Calculated properties

## Cs$_2$NiRhS$_4$ in #13
DFT (r2SCAN) results
DOS near E$_F$ (about ±0.4 eV): 0.283 states/eV per atom
spin polarization ratio near the Fermi energy: 91.56 %
maximum atom-resolved spin moment: 0.953 μ_B

## LiFe2B2 in I4/mmm
HISS results
computed E$_g$: 0.00 eV

## Ti$_4$AuAsN$_2$ in #187
DFT (PBEsol) results
ΔH$_f$: -1.34 eV per atom

## FrKNaSb in P-3m1
PET-MAD-S 1.6 (machine-learned potential) results
bulk modulus B: 11 GPa

## In4AlN5 in Cm, -0.5% biaxial strain in the (001) plane
DFT (PBEsol) results
atomic volume: 14.3 Å^3/atom

## ordered MgSi$_{0.5}$Ge$_{0.5}$O$_3$ in #1, +1.5% uniaxial strain along [001], other dimensions held
HSE06@PBE results
computed E$_g$: 2.50 eV

## WNiGa in #65
DFT (r2SCAN) results
remark: doubtful: the average over energy may be far from the value at the Fermi level itself, and can even change the other way
DOS near E$_F$ (about ±0.2 eV): 0.553 states/eV per atom

## UNiSb in #194
PBEsol+SOC results
remark: doubtful: this method may have relaxed the cell to another structure than the given one
DOS near E$_F$ (about ±0.2 eV): 1.708 states/eV per atom

## Y3PbC in Pm-3m, +1.6% biaxial strain in the (110) plane
MS2 results
DOS near E$_F$ (about ±0.2 eV): 0.488 states/eV per atom

## MgIrLi2 in F-43m
PET-MAD-S 1.6 (machine-learned potential) results
ΔH$_f$: -0.15 eV per atom

## Ba$_2$WTiO$_6$ in #225
DFT (PBEsol) results
lowest ω$_{opt}$(Γ) (< 0 if imaginary): 124.5 cm^-1

## LiYbCu$_2$P$_2$ in #164
DFT (r2SCAN) results
bulk modulus B: 93 GPa